First-principles data

In4FeTi7N4 (P-6m2, hexagonal), far pair by PBEsol+DMFT → maximum dynamically screened moment of a d shell in the paramagnetic state 2.050 μB, largest unscreened (instantaneous) d-shell local moment 2.471 μB
MoW2ZrSe3S5 (Pm, monoclinic) by PBEsol+DMFT → maximum dynamically screened moment of a d shell in the paramagnetic state 0.053 μB, largest unscreened (instantaneous) d-shell local moment 1.742 μB, quasiparticle mass enhancement 1.006
CoIrGe2 (Fm-3m, cubic) by PBEsol+DMFT → maximum dynamically screened moment of a d shell in the paramagnetic state 0.894 μB, largest unscreened (instantaneous) d-shell local moment 1.539 μB, quasiparticle mass enhancement 2.343
Cr3CAs (Cmcm, orthorhombic), neutral chromium-on-arsenic antisite (Cr_{As}), 30-atom cell by PBEsol+DMFT (remark: not the ground state) → maximum dynamically screened moment of a d shell in the paramagnetic state 0.847 μB, largest unscreened (instantaneous) d-shell local moment 2.115 μB